monoclinic ordered SrZn0.5Hg0.5O2 in P2/m, no. 10 by hybrid DFT (HSE06) -> SrZnO2–SrHgO2 mixing energy (R-3m endmembers as reference) 8.145 meV per atom